Calculated properties

LDA gives a neutral Bi monovacancy (VBi) in TlBiSeTe (R3m, #160) (28-atom simulation cell, with respect to the elemental phases) (remark: doubtful) an E_form of 2.29 eV. PET-OMAD-S (machine-learned potential) predicts that a neutral Si monovacancy (VSi) (next to 4 Pt and 2 Ti) in Ti4Pt3NiSi8 (Pm, #6) (32-atom simulation cell, with respect to the elemental phases) has an E_form of 1.64 eV. PBE gives a neutral Zn monovacancy (VZn) (site 2 of 5) in Cd2Zn5O7 (R3m, #160) (42-atom simulation cell, with respect to the elemental phases) an E_form of 5.40 eV. r2SCAN+rVV10 predicts that a neutral S-on-In antisite defect (SIn) in indium monosulfide (InS) (C2/m, #12) (+1% biaxial (001) strain, 36-atom supercell, In-rich conditions) (remark: doubtful: it includes the strain energy of another functional's geometry) has an E_form of 4.34 eV. r2SCAN gives a neutral Ti vacancy (site 1 of 3) in Ti4Pt4Ge3Si (Amm2) (24-atom cell, from the pure elements) (remark: doubtful: it includes the strain energy of another functional's geometry) an E_form of 4.53 eV. r2SCAN predicts that a neutral Se-on-S antisite defect (SeS) (site 3 of 3) in Sn4S5Se3 (R3m, #160) (24-atom simulation cell, with respect to the elemental phases) has an E_form of 0.12 eV. PBE predicts that a neutral Si-on-Ge antisite defect (SiGe) (3-fold site) in SnSi5C4Ge2 (P3m1, #156) (36-atom simulation cell, with respect to the elemental phases) has an E_form of -0.30 eV. PBE gives a neutral Zn monovacancy (VZn) in zinc metasilicate (ZnSiO3) (C2/m, #12) (30-atom simulation cell, with respect to the elemental phases) an E_form of 5.48 eV. PBE gives a neutral Au-on-Ag antisite defect (AuAg) (next to 2 Ag, 1 Au, 5 Cu and 4 Sn) in AuAg3Cu8Sn4 (Cm, #8) (32-atom simulation cell, with respect to the elemental phases) an E_form of -0.20 eV. PBEsol predicts that a neutral S vacancy in HfZrO3S (Pmm2) (24-atom cell, from the pure elements) has an E_form of 4.12 eV. MACE-MPA-0 (machine-learned potential) gives a neutral Zn interstitial in ZnTe (F-43m) (32-atom cell, Te-rich) an E_form of 2.69 eV. PET-OMat-S (machine-learned potential) gives a neutral Ge vacancy (site 1 of 2) in ScGe2SbTe5 (P3m1) (36-atom cell, from the pure elements) (remark: doubtful: it includes the strain energy of another functional's geometry) an E_form of -0.06 eV. PBEsol gives a neutral Sc-on-In antisite (site 1 of 2) in YSc2In2N5 (R3m) (30-atom cell, from the pure elements) an E_form of -4.14 eV. PBE predicts that a neutral W monovacancy (VW) in tungsten trioxide (WO3) (P4/nmm, #129) (W-rich environment, 32 atoms per supercell) has an E_form of 18.33 eV. PBE predicts that a neutral Zn-on-Pd antisite defect (ZnPd) (site 2 of 2) in Pd6ZnHg (P-6m2, #187) (24-atom simulation cell, with respect to the elemental phases) (remark: doubtful: it includes the strain energy of another functional's geometry) has an E_form of -1.00 eV. WC gives a neutral C monovacancy (VC) in Ti2NbCN2 (P3m1, #156) (24-atom simulation cell, with respect to the elemental phases) (remark: doubtful: it includes the strain energy of another functional's geometry) an E_form of 1.06 eV. PBE predicts that a neutral Cu-on-Sb antisite defect (CuSb) in MgCuSb (I-4m2, #119) ((001) biaxial strain ε = -1.5%, 24-atom cell, relative to the pure elements) (remark: doubtful: it includes the strain energy of another functional's geometry) has an E_form of 1.21 eV. PBEsol gives a neutral Ge monovacancy (VGe) (site 1 of 2) in HfSnGe2Si2N8 (P1, #1) (28-atom simulation cell, with respect to the elemental phases) an E_form of 6.01 eV. PBE predicts that neutral interstitial C (C_i) in HfSiC2 (R3m, #160) (+2.25% biaxial strain in the (0001) plane of the ordered structure, 28-atom supercell, referenced to the pure elements) has an E_form of 1.48 eV. PBEsol predicts that a neutral Zr-on-W antisite in ZrWC2 (R-3m) (28-atom cell, from the pure elements) has an E_form of -1.62 eV. PET-MAD-S 1.6 (machine-learned potential) gives a neutral Ti monovacancy (VTi) (site 3 of 4) in Ti8N5 (P-4m2, #115) (Ti-rich environment, 26 atoms per supercell) an E_form of 4.26 eV. SCAN predicts that a neutral Ba vacancy in BaHg (Pm-3m) (32-atom cell, Ba-rich) (remark: doubtful: it includes the strain energy of another functional's geometry) has an E_form of 1.97 eV. PBE gives a neutral Se-on-Pd antisite defect (SePd) in PdSeS (Pca2_1, #29) (24-atom simulation cell, with respect to the elemental phases) (remark: doubtful: it includes the strain energy of another functional's geometry) an E_form of 1.82 eV. PBE gives a neutral Ti-on-Si antisite defect (TiSi) (site 2 of 2) in TaTi3Si4 (Pmmm, #47) (32-atom simulation cell, with respect to the elemental phases) an E_form of 0.47 eV. LDA predicts that a neutral In-on-As antisite defect (InAs) (site 1 of 5) in In3Ga5As8 (Amm2, #38) (32-atom simulation cell, with respect to the elemental phases) has an E_form of 1.99 eV. PBEsol predicts that a neutral Ge monovacancy (VGe) in GeSi11 (P3m1, #156) (Si-rich environment, 48 atoms per supercell) (remark: doubtful: it includes the strain energy of another functional's geometry) has an E_form of 3.18 eV. r2SCAN+D3(BJ)-ATM gives a neutral F monovacancy (VF) in rubidium calcium fluoride (RbCaF3) (Pm-3m, #221) (40-atom simulation cell, with respect to the elemental phases) an E_form of 6.83 eV. SevenNet-l3i5+D3(BJ) (machine-learned potential) gives the neutral H interstitial (H_i) in TiSnS4 (P-3m1, #164) ((0001) biaxial strain ε = -1.2%, 24-atom cell, relative to the pure elements) an E_form of 0.16 eV. vdW-DF-C09 gives neutral interstitial Sn (Sn_i) in SnSi3 (C2, #5) (Si-rich environment, 32 atoms per supercell) (remark: doubtful: it includes the strain energy of another functional's geometry) an E_form of 1.23 eV. PBEsol predicts that a neutral Al-on-Ti antisite defect (AlTi) in titanium aluminide (TiAl) (P-6m2, #187) (Al-rich environment, 36 atoms per supercell) has an E_form of -1.14 eV. optB88-vdW predicts that a neutral Se monovacancy (VSe) (site 3 of 4) in TaTi2SnSe8 (P2/m, #10) (24-atom simulation cell, with respect to the elemental phases) (remark: doubtful: it includes the strain energy of another functional's geometry) has an E_form of 2.87 eV. r2SCAN predicts that a neutral Ge-on-Si antisite defect (GeSi) (site 7 of 7) in Sn2Ge3Si7 (P3m1, #156) (36-atom simulation cell, with respect to the elemental phases) has an E_form of -0.05 eV.